{"compound": "α-cristobalite SiO₂(101) slab with a surface Cl density of 4.9 atoms/nm²", "system": "surface O atom (bonded to 2 Si; 1.9 Å below the surface's top heavy atom; one of 4 alike)", "method": "r2SCAN+rVV10", "oxygen–silicon bond length [Å]": 1.61}